First-principles data

Compound, Symmetry, Method, Result
ScIn8, I4/mmm, r2SCAN, first-neighbor distance r(Sc–In) 3.23 Å; In–In nearest-neighbor distance 3.24 Å
Ba4Mn3PuO12, "C2/m, #12", r²SCAN+U, first-neighbor distance r(Mn–O) 1.87 Å; first-neighbor distance r(Pu–O) 2.18 Å; first-neighbor distance r(Ba–O) 2.78 Å
La2Y3Ru2, "C2/m, #12", r2SCAN, first-neighbor distance r(La–Ru) 2.70 Å; first-neighbor distance r(Y–Ru) 2.86 Å
Ga2SbP, "P-4m2, #115", r²SCAN+rVV10, first-neighbor distance r(Ga–P) 2.41 Å; first-neighbor distance r(Ga–Sb) 2.59 Å